First-principles data

DFT (r2SCAN) predicts that Ti2CoB2 [Cmmm, no. 65] has a formation energy per atom of -0.81 eV/atom.

DFT (r2SCAN) predicts that KHg(HF2)F4 [P-1, no. 2] has a formation energy per atom of -1.69 eV/atom.

DFT (r2SCAN) predicts that La4Zn3In [R-3m, no. 166] has a formation energy per atom of -0.40 eV/atom.

DFT (r2SCAN) gives SrSc2S3 [P-3m1, no. 164] a formation energy per atom of -2.17 eV/atom.

DFT (r2SCAN) predicts that Ag4Au4Sn [I4/mmm, no. 139] has a formation energy per atom of -0.05 eV/atom.

DFT (r2SCAN) gives Sc8AsP3Te3 [R-3m] a formation energy per atom of -1.43 eV/atom.

DFT (r2SCAN) predicts that Li4Mn3HfS8 [R-3m, no. 166] has a formation energy per atom of -1.35 eV/atom.

DFT (r2SCAN) gives Y11Ni4In9 [Cmmm, no. 65] a formation energy per atom of -0.61 eV/atom.

r2SCAN+rVV10 predicts that TlCu2PdCl8 [P-1, no. 2] has a formation energy per atom of -0.76 eV/atom.

DFT (r2SCAN) predicts that ZrNbGe2Sb2 [P4mm] has a formation energy per atom of -0.51 eV/atom.

DFT (r2SCAN) gives Hf2Zr3Sb3 [P63/mcm, no. 193] a formation energy per atom of -0.67 eV/atom.

DFT (r2SCAN) predicts that LaAg5Al7 [Imm2, no. 44] has a formation energy per atom of -0.21 eV/atom.

DFT (r2SCAN) predicts that Na2Te4O9 [P-1] has a formation energy per atom of -1.30 eV/atom.

r2SCAN+rVV10 gives Cs3Na2Br5 [Immm, no. 71] a formation energy per atom of -1.93 eV/atom.

r2SCAN+U gives MnIn2HfO6 [R3, no. 146] a formation energy per atom of -2.48 eV/atom.

r2SCAN+rVV10 gives C6H9NO3 [Pca21, no. 29] a formation energy per atom of -0.45 eV/atom.

r2SCAN+rVV10 gives CeNdGeCl2 [P3m1] a formation energy per atom of -1.92 eV/atom.

DFT (r2SCAN) predicts that Li8Nb2O9 [P-1, no. 2] has a formation energy per atom of -2.54 eV/atom.

DFT (r2SCAN) predicts that Sr6PtAu5 [Cmmm, no. 65] has a formation energy per atom of -0.77 eV/atom.

DFT (r2SCAN) predicts that V3W3B4 [Amm2, no. 38] has a formation energy per atom of -0.64 eV/atom.

DFT (r2SCAN) predicts that MgCo6Ga6 [Immm, no. 71] has a formation energy per atom of -0.16 eV/atom.

DFT (r2SCAN) gives Tl2HfSi2O7 [P21/m, no. 11] a formation energy per atom of -2.71 eV/atom.

r2SCAN+rVV10 gives Tl2TeOF4 [Cmcm, no. 63] a formation energy per atom of -1.90 eV/atom.

DFT (r2SCAN) predicts that ErPt2Si2 [P4/nmm, no. 129] has a formation energy per atom of -1.15 eV/atom.